Task: estimate the rev-vdW-DF2 on r2SCAN+rVV10 geometries result for individual Mg atom on free-standing graphene with a pore-6 defect (six atoms of one ring removed), its 6 edge atoms each decorated with a single F (remark: the same calculation in r2SCAN+rVV10 missed its lab check; a lower state that displaces an atom of the sheet isn't counted).
Answer: E_bind at the most favourable binding site, free-atom reference, positive when bound 0.83 eV and energy at the most stable site relative to an adatom on the pristine sheet -0.67 eV

Task: estimate the RPBE on rescaled r2SCAN geometries result for the Cu_Ag–In_Ag defect pair in Ag (space group Fm-3m) (cell with 108 lattice sites, actual separation 2.87 Å, nominal site separation 2.90 Å, 4 mutual host neighbours) (remark: the same calculation in r2SCAN missed its lab check on indium's pairs in Cu and Ag).
Answer: E_b (positive if bound) 0.021 eV

Task: estimate the HSE06+rVV10 on r2SCAN+rVV10 geometries result for Y single atom on defective free-standing 1H-MoS2 monolayer with a four-atom vacancy (1 Mo + 3 neighbouring S) cut from the upper side (remark: the same calculation in r2SCAN+rVV10 missed its lab check).
Answer: E_bind at the most favourable binding site, free-atom reference, positive when bound 7.04 eV, transition-state energy relative to the isolated atom, for passage through the sheet -6.37 eV, energy at the most stable site relative to an adatom on the pristine sheet -4.45 eV and energy at the through-sheet saddle point with respect to an adatom on the defect-free sheet -3.78 eV

Task: estimate the r2SCAN+rVV10 result for one Au atom on free-standing pristine monolayer 1T-HfS2 (remark: this method missed its lab check; may not be converged).
Answer: E_bind at the most favourable binding site, free-atom reference, positive when bound 1.24 eV, transition-state energy relative to the isolated atom, for passage through the sheet 1.27 eV, adsorption energy at the most stable site relative to bulk Au, negative if more stable than the bulk 2.58 eV and saddle-point energy for Au permeation through the sheet, relative to bulk Au 5.09 eV

Task: estimate the r2SCAN+rVV10 result for single Ru atom on freestanding 1H-MoS2 monolayer with two adjacent S vacancies in the top S layer (remark: this method missed its lab check).
Answer: E_bind at the most favourable binding site, free-atom reference, positive when bound 5.11 eV, transition-state energy relative to the isolated atom, for passage through the sheet -2.06 eV, adsorption energy at the most stable site relative to bulk Ru, negative if more stable than the bulk 1.56 eV, saddle-point energy for Ru permeation through the sheet, relative to bulk Ru 4.61 eV, energy at the most stable site relative to an adatom on the pristine sheet -2.26 eV and energy at the through-sheet saddle point with respect to an adatom on the defect-free sheet 0.79 eV

Task: estimate the r2SCAN+rVV10 on rev-vdW-DF2 geometries result for one Fe atom on a free-standing trigonal-prismatic (1H) TaS2 monolayer lacking one S atom in the upper face and the S atom directly beneath it (remark: this method missed its lab check; noisy, as this method makes the sheet falsely magnetic).
Answer: E_bind at the most favourable binding site, free-atom reference, positive when bound 4.11 eV, transition-state energy relative to the isolated atom, for passage through the sheet -2.51 eV, energy at the most stable site relative to an adatom on the pristine sheet -0.15 eV and energy at the through-sheet saddle point with respect to an adatom on the defect-free sheet 1.45 eV

Task: estimate the PBEsol on rescaled r2SCAN geometries result for the Al_Cu–Ti_Cu defect pair in Cu (space group Fm-3m) (cell with 108 lattice sites, actual separation 4.41 Å, nominal site separation 4.37 Å, 2 mutual host neighbours) (remark: the same calculation in r2SCAN missed its lab check on indium's pairs in Cu and Ag).
Answer: E_b (positive if bound) 0.003 eV

Task: estimate the rev-vdW-DF2 on r2SCAN+rVV10 geometries result for single Sn atom on freestanding monolayer h-BN with a divacancy (remark: the same calculation in r2SCAN+rVV10 missed its lab check).
Answer: E_bind at the most favourable binding site, free-atom reference, positive when bound 6.71 eV, transition-state energy relative to the isolated atom, for passage through the sheet -5.27 eV, energy at the most stable site relative to an adatom on the pristine sheet -6.19 eV and energy at the through-sheet saddle point with respect to an adatom on the defect-free sheet -4.76 eV

Task: estimate the PBEsol on rescaled r2SCAN geometries result for the Al-C pair (Al on Ru's site and interstitial C) in Ru (space group P63/mmc) (96-site supercell, 4.51 Å apart, sharing 1 host neighbour, C beside 6 Ru) (remark: not checked against measurements; the interaction reaches far, so further shells and periodic images may matter).
Answer: E_b (positive if bound) 0.091 eV

Task: estimate the RPBE on rescaled r2SCAN geometries result for a pair of Cu atoms, each substituting for Al, in Al (space group Fm-3m) (cell with 108 lattice sites, actual separation 2.89 Å, nominal site separation 2.82 Å, 4 mutual host neighbours) (remark: the same calculation in r2SCAN missed its lab check on indium's pairs in Cu and Ag; takes r2SCAN's k-mesh correction, which is too large for this functional; may not be converged with the k-mesh).
Answer: E_b (positive if bound) 0.067 eV

Task: estimate the PBEsol on rescaled r2SCAN geometries result for the substitutional-interstitial Al-H pair (Al on the Ir site) in Ir (space group Fm-3m) (cell with 108 lattice sites, defect–defect distance 4.30 Å, 1 bridging host atom, H 6-fold coordinated to Ir) (remark: not checked against measurements).
Answer: E_b (positive if bound) 0.022 eV

Task: estimate the RPBE on r2SCAN+rVV10 geometries result for one Co atom on free-standing monolayer InSe with one Se vacancy in the upper face (remark: the same calculation in r2SCAN+rVV10 missed its lab check).
Answer: E_bind at the most favourable binding site, free-atom reference, positive when bound 3.70 eV and transition-state energy relative to the isolated atom, for passage through the sheet -1.70 eV

Task: estimate the r2SCAN+rVV10 result for single tin adatom on suspended monolayer PtSe2 (1T polytype) without defects (remark: this method missed its lab check; may not be converged).
Answer: E_bind at the most favourable binding site, free-atom reference, positive when bound 2.32 eV, transition-state energy relative to the isolated atom, for passage through the sheet -0.07 eV, adsorption energy at the most stable site relative to bulk Sn, negative if more stable than the bulk 1.07 eV and saddle-point energy for Sn permeation through the sheet, relative to bulk Sn 3.32 eV

Q: What does rev-vdW-DF2 on r2SCAN+rVV10 geometries give for single chromium adatom on suspended monolayer HfS2 (1T polytype) without defects (remark: the same calculation in r2SCAN+rVV10 missed its lab check)?
A: The E_bind at the most favourable binding site, free-atom reference, positive when bound is 2.65 eV.

Q: What does HSE06+rVV10 on r2SCAN+rVV10 geometries give for one Mg atom on free-standing monolayer 1H-MoSe2 with two neighbouring empty Se columns (remark: the same calculation in r2SCAN+rVV10 missed its lab check)?
A: The E_bind at the most favourable binding site, free-atom reference, positive when bound is 2.44 eV, the transition-state energy relative to the isolated atom, for passage through the sheet is -2.12 eV, the energy at the most stable site relative to an adatom on the pristine sheet is -2.05 eV and the energy at the through-sheet saddle point with respect to an adatom on the defect-free sheet is -1.73 eV.

Q: What does RPBE on r2SCAN+rVV10 geometries give for Ru single atom on defective free-standing 1H-WS2 monolayer with a four-atom vacancy (1 W + 3 neighbouring S) cut from the upper side (remark: the same calculation in r2SCAN+rVV10 missed its lab check)?
A: The E_bind at the most favourable binding site, free-atom reference, positive when bound is 6.89 eV and the energy at the most stable site relative to an adatom on the pristine sheet is -4.96 eV.

Q: What does rev-vdW-DF2 on r2SCAN+rVV10 geometries give for single Au atom on free-standing monolayer 1H-MoSe2 with a single Mo vacancy (remark: the same calculation in r2SCAN+rVV10 missed its lab check)?
A: The E_bind at the most favourable binding site, free-atom reference, positive when bound is 3.69 eV, the transition-state energy relative to the isolated atom, for passage through the sheet is -3.68 eV, the energy at the most stable site relative to an adatom on the pristine sheet is -2.75 eV and the energy at the through-sheet saddle point with respect to an adatom on the defect-free sheet is -2.74 eV.

Q: What does r2SCAN+rVV10 give for an Ir adatom on monolayer 1H-MoS2 (free-standing, one S vacancy in the upper face) under 2% biaxial tension (remark: this method missed its lab check)?
A: The E_bind at the most favourable binding site, free-atom reference, positive when bound is 5.72 eV, the transition-state energy relative to the isolated atom, for passage through the sheet is -2.52 eV, the adsorption energy at the most stable site relative to bulk Ir, negative if more stable than the bulk is 1.87 eV, the saddle-point energy for Ir permeation through the sheet, relative to bulk Ir is 5.06 eV, the energy at the most stable site relative to an adatom on the pristine sheet is -2.40 eV and the energy at the through-sheet saddle point with respect to an adatom on the defect-free sheet is 0.80 eV.

Q: What does rev-vdW-DF2 on r2SCAN+rVV10 geometries give for one Ir atom on free-standing monolayer 1T-HfS2 with one S vacancy in the upper face (remark: the same calculation in r2SCAN+rVV10 missed its lab check)?
A: The E_bind at the most favourable binding site, free-atom reference, positive when bound is 6.59 eV, the transition-state energy relative to the isolated atom, for passage through the sheet is -4.92 eV, the energy at the most stable site relative to an adatom on the pristine sheet is -1.36 eV and the energy at the through-sheet saddle point with respect to an adatom on the defect-free sheet is 0.32 eV.

Q: What does r2SCAN+rVV10 give for one Co atom on free-standing monolayer 1H-MoTe2 with two Te vacancies, one in each face and as close as they can be (remark: this method missed its lab check)?
A: The E_bind at the most favourable binding site, free-atom reference, positive when bound is 3.57 eV, the transition-state energy relative to the isolated atom, for passage through the sheet is -3.10 eV, the adsorption energy at the most stable site relative to bulk Co, negative if more stable than the bulk is 1.33 eV, the saddle-point energy for Co permeation through the sheet, relative to bulk Co is 1.80 eV, the energy at the most stable site relative to an adatom on the pristine sheet is -1.54 eV and the energy at the through-sheet saddle point with respect to an adatom on the defect-free sheet is -1.07 eV.

Q: What does r2SCAN+rVV10 give for single Ag atom on free-standing monolayer 1H-WS2 with a single W vacancy (remark: this method missed its lab check)?
A: The E_bind at the most favourable binding site, free-atom reference, positive when bound is 3.42 eV, the transition-state energy relative to the isolated atom, for passage through the sheet is -3.40 eV, the adsorption energy at the most stable site relative to bulk Ag, negative if more stable than the bulk is -0.26 eV, the saddle-point energy for Ag permeation through the sheet, relative to bulk Ag is -0.24 eV, the energy at the most stable site relative to an adatom on the pristine sheet is -2.72 eV and the energy at the through-sheet saddle point with respect to an adatom on the defect-free sheet is -2.70 eV.

Task: estimate the RPBE on r2SCAN+rVV10 geometries result for V adatom on a free-standing 1T-SnS2 monolayer containing a single top-layer S vacancy (remark: the same calculation in r2SCAN+rVV10 missed its lab check).
Answer: E_bind at the most favourable binding site, free-atom reference, positive when bound 6.12 eV, transition-state energy relative to the isolated atom, for passage through the sheet -3.34 eV, energy at the most stable site relative to an adatom on the pristine sheet -1.79 eV and energy at the through-sheet saddle point with respect to an adatom on the defect-free sheet 0.98 eV

Q: What does HSE06+rVV10 on r2SCAN+rVV10 geometries give for one gallium atom on an unsupported 1T-PtS2 monolayer with two sulfur vacancies, one on each side, at the closest possible distance (remark: the same calculation in r2SCAN+rVV10 missed its lab check; the empty opening is metastable)?
A: The E_bind at the most favourable binding site, free-atom reference, positive when bound is 3.80 eV, the transition-state energy relative to the isolated atom, for passage through the sheet is -2.53 eV, the energy at the most stable site relative to an adatom on the pristine sheet is -2.07 eV and the energy at the through-sheet saddle point with respect to an adatom on the defect-free sheet is -0.80 eV.

Task: estimate the r2SCAN+rVV10 result for single Hf atom on free-standing monolayer 1H-MoS2 with a V_MoS6 vacancy complex (one Mo and its six S neighbours missing) (remark: this method missed its lab check; the empty opening is metastable).
Answer: E_bind at the most favourable binding site, free-atom reference, positive when bound 9.10 eV, adsorption energy at the most stable site relative to bulk Hf, negative if more stable than the bulk -2.42 eV and energy at the most stable site relative to an adatom on the pristine sheet -6.31 eV

Task: estimate the RPBE on r2SCAN+rVV10 geometries result for one Pt atom on free-standing monolayer h-BN with a four-atom hole (one N and its three neighbours) whose 6 rim atoms are replaced by O (remark: the same calculation in r2SCAN+rVV10 missed its lab check).
Answer: E_bind at the most favourable binding site, free-atom reference, positive when bound 0.41 eV, transition-state energy relative to the isolated atom, for passage through the sheet 0.76 eV, energy at the most stable site relative to an adatom on the pristine sheet 0.62 eV and energy at the through-sheet saddle point with respect to an adatom on the defect-free sheet 1.79 eV

Task: estimate the HSE06+rVV10 on r2SCAN+rVV10 geometries result for a single Al adatom on free-standing pristine monolayer 1H-MoS2 under 2% biaxial tensile strain (remark: the same calculation in r2SCAN+rVV10 missed its lab check).
Answer: E_bind at the most favourable binding site, free-atom reference, positive when bound 2.03 eV and transition-state energy relative to the isolated atom, for passage through the sheet 0.44 eV

Task: estimate the r2SCAN+rVV10 result for one Rh adatom on unsupported graphene with one missing C atom, under 2% biaxial tension (remark: this method missed its lab check).
Answer: E_bind at the most favourable binding site, free-atom reference, positive when bound 8.59 eV, transition-state energy relative to the isolated atom, for passage through the sheet -5.73 eV, adsorption energy at the most stable site relative to bulk Rh, negative if more stable than the bulk -2.80 eV, saddle-point energy for Rh permeation through the sheet, relative to bulk Rh 0.06 eV, energy at the most stable site relative to an adatom on the pristine sheet -6.98 eV and energy at the through-sheet saddle point with respect to an adatom on the defect-free sheet -4.13 eV

Task: estimate the RPBE on r2SCAN+rVV10 geometries result for Mg single atom on pristine 1H-phase WSe2 monolayer, free-standing (remark: the same calculation in r2SCAN+rVV10 missed its lab check).
Answer: E_bind at the most favourable binding site, free-atom reference, positive when bound -0.05 eV and transition-state energy relative to the isolated atom, for passage through the sheet 4.46 eV

Task: estimate the HSE06+rVV10 on r2SCAN+rVV10 geometries result for single Fe atom on a freestanding h-BN monolayer with a tetravacancy made by removing one nitrogen atom and its three nearest neighbours (remark: the same calculation in r2SCAN+rVV10 missed its lab check).
Answer: E_bind at the most favourable binding site, free-atom reference, positive when bound 7.27 eV, transition-state energy relative to the isolated atom, for passage through the sheet -7.21 eV, energy at the most stable site relative to an adatom on the pristine sheet -7.28 eV and energy at the through-sheet saddle point with respect to an adatom on the defect-free sheet -7.22 eV

Q: What does RPBE on r2SCAN+rVV10 geometries give for one Bi atom on free-standing pristine monolayer 1T-TiS2 (remark: the same calculation in r2SCAN+rVV10 missed its lab check)?
A: The E_bind at the most favourable binding site, free-atom reference, positive when bound is 1.01 eV and the transition-state energy relative to the isolated atom, for passage through the sheet is 2.38 eV.

Q: What does HSE06+rVV10 on r2SCAN+rVV10 geometries give for free-standing monolayer h-BN with a four-atom hole (one N and its three neighbours) whose 6 rim atoms each carry one H, plus one adsorbed Cr atom (remark: the same calculation in r2SCAN+rVV10 missed its lab check)?
A: The E_bind at the most favourable binding site, free-atom reference, positive when bound is 0.23 eV, the transition-state energy relative to the isolated atom, for passage through the sheet is 0.98 eV, the energy at the most stable site relative to an adatom on the pristine sheet is -0.04 eV and the energy at the through-sheet saddle point with respect to an adatom on the defect-free sheet is 1.17 eV.

Task: estimate the rev-vdW-DF2 on r2SCAN+rVV10 geometries result for one Bi atom on unsupported monolayer h-BN with one missing N atom (remark: the same calculation in r2SCAN+rVV10 missed its lab check).
Answer: E_bind at the most favourable binding site, free-atom reference, positive when bound 3.50 eV, transition-state energy relative to the isolated atom, for passage through the sheet 4.17 eV, energy at the most stable site relative to an adatom on the pristine sheet -3.32 eV and energy at the through-sheet saddle point with respect to an adatom on the defect-free sheet 4.35 eV